Calculated properties

At the r2SCAN level, a Zn atom (bonded to 4 O; 3.58 Å from the defect) at an O vacancy holding one H (charge -1; as H on metal; the missing O was bonded to 1 In, 1 Ga and 2 Zn; nearest metals Ga at 2.0 Å, Zn at 2.1 Å, Zn at 2.1 Å, In at 2.5 Å and Ga at 3.3 Å) in a-InGaZnO (In:Ga:Zn = 3:1:2) (remark: not checked against measurements; a learned potential made the glass; it may ionize in a larger cell; metals trap two of the electrons, and in HSE06 such forms are almost never as stable as charge +1; without the cell's charged background, about 0.2 eV higher per unit of positive charge; with the core hole its sign may differ) shows a Zn 1s binding energy shift in the initial-state approximation, relative to the Zn mean in the pristine film of -0.04 eV and an initial-state Zn 1s core-level shift (CLS) from the same atom's binding energy in the pristine structure of 0.23 eV.

At the RPBE//rev-vdW-DF2 level, the dissociation of SiH2N(C(CH3)(NCH3))(CH3)* into SiHN(C(CH3)(NCH3))(CH3)* and H* on Co/Si-terminated CoSi2(110) (remark: not checked against measurements) shows a reaction energy relative to isolated adsorbed species, without coadsorbate interactions of 0.05 eV.

At the ωB97M-V//r2SCAN+rVV10 level, the etch step (*Ge)3Ge(OCH3) + HCl(g) → (*Ge)2GeCl(OCH3) + *GeH (HCl breaking the Ge-Ge back bond) on H-terminated Ge(111) with one H per top-layer Ge atom (surface area of 1.25 nm² per cell) (remark: not checked against measurements) shows an adsorption energy before reaction (negative if bound) of -0.39 eV and a reaction energy with the separated reactants as the zero of energy of 0.15 eV.

At the HSE06 level, the N_Si point defect near the SiO2/Si(001) interface (Si side of interface 2, 1.4 Å in, site bound to 4 Si) (remark: one site in one model; this method missed its lab check) shows an isotropic Si-29 hyperfine coupling constant of the atom with the largest spin density, charge state 0 of -253.9 MHz.

At the ωB97M-V/SMD//B3LYP-D4 level, aqueous-phase scission of the germanium–oxygen bond in GeCl(OH)2-OGeH3 (a molecular model for GeO2) by H3PO4 (3 extra explicit H2O, [etchant] = 1 M, associative pathway) (remark: this method missed its lab check) shows a relative Gibbs energy of intermediate 1 (adduct, 25 °C, separated reactants = 0) of 5.6 kJ/mol.

According to HISS, hydrogen at an interstitial site next to magnesium substituting for hafnium in HZO in Pc, no. 7 (spin-polarized, total moment 1 μB at charge state 0 and 0 μB at charge state -1, not the lowest-energy structure but a metastable one at charge state 0) (remark: one charge is never the lowest (negative U); such values missed their lab check) has an emission bandwidth at 0 K for electron capture by a center of charge 0 of 0.63 eV.

According to HSE06, Ca on Hf's site next to Ta on Hf's site in monoclinic HfO2 in P21/c (in its lowest form at each charge) (remark: the supercell may bias an open shell's anisotropy; not checked against measurements) has a Fermi level above EV at which the stable charge state changes between -1 and -2, for a hydrostatic volume change of -1.5% of 5.087 eV, a Fermi level above EV at which the stable charge state changes between -1 and -2, for a hydrostatic volume change of +1.5% of 4.982 eV, a thermodynamic transition level ε(-1/-2) relative to the valence band maximum under -2% biaxial strain in the (001) plane of 5.196 eV, a thermodynamic transition level ε(-1/-2) relative to the valence band maximum under +2% biaxial strain in the (001) plane of 4.910 eV, a Fermi level above EV at which the stable charge state changes between -1 and -2, at -1% strain under uniaxial stress along [100] of 5.078 eV and a Fermi level above EV at which the stable charge state changes between -1 and -2, at +1% strain under uniaxial stress along [100] of 4.975 eV.

At the HSE06 on r2SCAN geometries level, the nearest metal to an H on metal at an O vacancy holding one H (charge -1; with two electrons trapped on metals) in a-InGaZnO (In:Ga:Zn = 2:1:3) (remark: such values missed their lab check, which had only other elements; a learned potential made the glass; most sites may ionize in a larger cell; some sites aren't minima in HSE06; some sites include a lasting rearrangement of the glass; most sites are probably less stable than at charge +1) shows a ¹¹⁵In NMR quadrupolar coupling magnitude abs(C_Q), averaged over 8 In sites of 255 MHz, a min abs(C_Q) for ¹¹⁵In over 8 sites where that atom is In of 155 MHz, a ¹¹⁵In nuclear quadrupole coupling constant C_Q (absolute value, maximum over 8 indium sites) of 353 MHz, a variability (1 SD) in the magnitude of the ¹¹⁵In QCC (C_Q) across 8 In-occupied sites of 85 MHz, an average absolute quadrupolar coupling constant C_Q of In-115, 3 sites bonded to 4 O and 1 H of 258 MHz and an average absolute quadrupolar coupling constant C_Q of In-115, 5 sites bonded to 5 O and 1 H of 253 MHz.

At the ωB97M-V//r2SCAN+rVV10 level, the ligand transfer O* + BF3 → O-BF2* + F*, which hands F to a top Sn atom (originally bonded to 5 O) on SnO2 (rutile, P4₂/mnm, clean (110) surface) (surface area of 1.29 nm² per cell) (remark: not checked against measurements; sensitive to the slab's thickness) shows a product energy relative to the isolated reactants, at the most favourable site found of -1.92 eV.

According to r2SCAN ΔSCF on r2SCAN+rVV10 geometries, an O atom (in C5H5O3Ru; bonded to 2 O) of the adsorbed product of the step O-Ru(C5H5)* + O3 → O-Ru(C5H5O3)* (earlier: RuCp2 binds at O-H and loses Cp as CpH) on α-cristobalite SiO2(101) with 4.9 single silanols per nm² (coverage 0.61 per nm²) (remark: not checked against measurements; the product may have lower forms) has an initial-state part of the O 1s shift (relative to O bonded to 2 O in gaseous O3) of -4.76 eV.

According to r2SCAN, an O atom (neighbours Ga at 1.82 Å (which has 3 O), Zn at 2.00 Å (4 O), In at 2.11 Å (5 O); 2.86 Å from the defect) at an O vacancy holding one H (charge 0; as H on metal; the missing O was bonded to 1 In, 2 Ga and 1 Zn; nearest metals Ga at 1.9 Å, Zn at 2.1 Å, Ga at 2.5 Å, In at 2.7 Å and Ga at 3.3 Å) in a-InGaZnO (In:Ga:Zn = 2:3:1) (remark: not checked against measurements; a learned potential made the glass; it may ionize in a larger cell; this form is never the stable one in HSE06) has an isotropic component of the ¹⁷O hyperfine tensor of -55.3 MHz, a smallest-magnitude principal component of the oxygen-17 hyperfine interaction of -47.9 MHz, an intermediate-magnitude ¹⁷O A-tensor principal component of -48.3 MHz and a ¹⁷O hyperfine principal value (largest in magnitude) of -69.8 MHz.

According to DD-PBE0 on HSE06 geometries, cobalt substituting for silicon in sinoite (disilicon dinitride oxide) (charge 0, spin 5/2, about C1 symmetry, nucleus: Si with 1 O at 1.62 Å and 3 N at 1.71 to 1.73 Å, 2.98 Å from the atom with the most spin) (remark: the isotropic part lacks core polarization) has an isotropic part of the ²⁹Si hyperfine tensor of -0.85 MHz and a b(²⁹Si) (A∥ = a + 2b) of -0.64 MHz.